Calculated properties

At the transition-state theory on optB88-vdW//r2SCAN+rVV10 level, the reaction O-H* + Hf(OiPr)4 → O-Hf(OiPr)3* + iPrOH (Hf(OiPr)4 = tetraisopropoxohafnium) at a full inhibitor layer of bis(dimethylamino)dimethylsilane (bound by SiMe2(NMe2)2 + H* → SiC4H12N* + C2H7N; 2.1 per nm²), less one molecule per cell, on amorphous SiO₂ surface bearing 4.1 OH groups per nm² (1.45 nm² periodic slab, gas held at 10 Pa) (remark: not checked against measurements; an unconfirmed saddle; crowded by its periodic images; one patch of a glass that a learned potential made; the reference layer relaxed to a lower form; the slab has a lower form; with estimated vibrations) shows an Arrhenius Ea of the reaction from the adsorbed state at 250 °C of 0.17 eV and a log10 k_fwd (k_fwd in s⁻¹, adsorbed reactant) at 250 °C of 9.9.